cubic cesium hexabromobismuthate(III) [Fm-3m] by r2SCAN meta-GGA -> average volume per atom 48.1 Å3/atom
C18Cl12 [C2/c] by HSE06+D3 -> average volume per atom 19.8 Å3/atom